Compound & Symmetry & System & Method & Remark & Result \\
\hline
Fe2Ni3 & - & (100)-oriented slab, about 7 Å thick ({211} on the underlying cubic axes) & GGA-PBE & - & density of states within about 0.2 eV of the Fermi energy 1.028 states/eV per atom; electron spin polarization in an energy window around EF -67.65 %; largest single-site spin moment (m_max) 2.866 μ_B \\
orthorhombic NiPdGe2 & Pmn21 & (100) face, 7.0 Å film & optB86b-vdW & - & density of states within about 0.2 eV of the Fermi energy 0.450 states/eV per atom \\
trigonal VSiC2 & P3m1 & - & GGA-PBEsol & - & density of states within about 0.2 eV of the Fermi energy 0.423 states/eV per atom; G_VRH 92.80 GPa; E_Hill 243.5 GPa; second-order elastic constant C11 379.4 GPa; second-order elastic constant C12 130.5 GPa; second-order elastic constant C13 137.4 GPa \\
Ni3Ga4 & C2/m & - & GGA-PBEsol & - & density of states within about 0.2 eV of the Fermi energy 0.460 states/eV per atom \\
tetragonal LiFeO2 & I41/amd & (001) face, 6.1 Å film & GGA-PBEsol & - & density of states within about 0.2 eV of the Fermi energy 0.367 states/eV per atom; electron spin polarization in an energy window around EF -31.05 %; largest single-site spin moment (m_max) 3.341 μ_B \\
orthorhombic ordered NbAs0.5P0.5 & Imm2 & - & optB88-vdW & doubtful & density of states within about 0.2 eV of the Fermi energy 0.177 states/eV per atom; average vF 3.052 10⁵ m/s \\
monoclinic LiAg2 & P2/m & (001) face, 13.5 Å film & PBE+D3 & - & density of states within about 0.2 eV of the Fermi energy 0.311 states/eV per atom \\
TiCu & P-6m2 & (11-20) surface, 5.4 Å film & GGA-PBE & - & density of states within about 0.2 eV of the Fermi energy 1.350 states/eV per atom \\
HfTe2 & P-3m1 & sheet, 5 layers & RPBE & - & density of states within about 0.2 eV of the Fermi energy 0.278 states/eV per atom \\
NbSn2 & Fddd & (010) surface, 9.9 Å film & DFT-LDA & - & density of states within about 0.2 eV of the Fermi energy 0.679 states/eV per atom \\
trigonal MoGaSi & P3212 & (0001) face, 13.2 Å film & RPBE & - & density of states within about 0.2 eV of the Fermi energy 0.644 states/eV per atom \\
RuCo & R-3m & (11-20) surface, 5.2 Å film & GGA-PBEsol & not the ground state & density of states within about 0.2 eV of the Fermi energy 1.513 states/eV per atom; electron spin polarization in an energy window around EF -4.06 %; largest single-site spin moment (m_max) 1.517 μ_B \\
Ti2WSi6 & - & (100) film, about 8 Å thick ({001} on the underlying tetragonal axes), with Al for the outermost Si & GGA-PBEsol & - & density of states within about 0.2 eV of the Fermi energy 0.337 states/eV per atom \\
tetragonal GaAl2N2As & I-4m2 & (100) face, 10.1 Å film & r2SCAN meta-GGA & - & density of states within about 0.2 eV of the Fermi energy 0.100 states/eV per atom \\
hcp Ru & P63/mmc & (0001) face, 17.0 Å film & MS2 & - & density of states within about 0.2 eV of the Fermi energy 0.936 states/eV per atom \\
Ni3Ga2Sb2 & C2/m & (110) surface, 3.6 Å film & DFT-LDA & - & density of states within about 0.2 eV of the Fermi energy 0.599 states/eV per atom \\